r2SCAN run on MnCo₅Ga₂ (I4/mmm, no. 139) finished: average volume per atom = 12 A^3/atom
r2SCAN run on Ba₁₆PrAg₈Sc₇O₃₂ (I4/mmm, no. 139) finished: average volume per atom = 18 A^3/atom
r2SCAN run on Zr₄TiN₄ (C2/m, no. 12) finished: average volume per atom = 13 A^3/atom
r2SCAN run on Y₁₁Al₂₀RuO₄₈ (F222, no. 22) finished: average volume per atom = 11 A^3/atom